First-principles data

At the r2SCAN+rVV10 level, BiTa3O9 (P21/m) shows a magnetic moment per atom of 0.0 μ_B/atom. According to r2SCAN, Y15Au16Sb (Fm-3m) has a magnetic moment per atom of 0.0 μ_B/atom. At the r2SCAN level, Ca2Co2I (P63/mmc) (remark: the magnetic order is undecided) shows a magnetic moment per atom of 0.0 μ_B/atom. At the r2SCAN level, CaAg5In (Pnma) shows a magnetic moment per atom of 0.0 μ_B/atom. According to r2SCAN+D4, LuAlO3 (Pnma) has a magnetic moment per atom of 0.0 μ_B/atom. According to r2SCAN+rVV10, Y3Si6N11 (P4bm) has a magnetic moment per atom of 0.0 μ_B/atom. At the r2SCAN level, Ni4Zn3Si (P4/mmm) shows a magnetic moment per atom of 0.0 μ_B/atom. According to r2SCAN+rVV10, GeI2F2 (C2/c) has a magnetic moment per atom of 0.0 μ_B/atom. At the r2SCAN level, In10Sn6S21 (P1) shows a magnetic moment per atom of 0.0 μ_B/atom. At the PBEsol level, RbY3Pt8 (R3m) shows a magnetic moment per atom of 0.0 μ_B/atom. At the r2SCAN+rVV10 level, Na2MnO3 (C2/m) shows a magnetic moment per atom of 0.0 μ_B/atom. According to r2SCAN, Ni4In (I4/m) has a magnetic moment per atom of 0.3 μ_B/atom.